Computed values

## La₂PtCuAs₂O₂ in P4̄m2
r2SCAN meta-GGA results
density of states at the Fermi level with spin-orbit coupling: 0.32 per eV per atom

## LaSnSb₂ in P4/mmm
r2SCAN+rVV10 results
density of states at the Fermi level with spin-orbit coupling: 0.58 per eV per atom

## V₃CrIr₆ in P2₁/m
r2SCAN meta-GGA results
density of states at the Fermi level with spin-orbit coupling: 0.67 per eV per atom
atomisation energy per atom including spin-orbit effects: 6.05 eV/atom

## LaAu₂In in P6₃/mmc
r2SCAN meta-GGA results
density of states at the Fermi level with spin-orbit coupling: 0.51 per eV per atom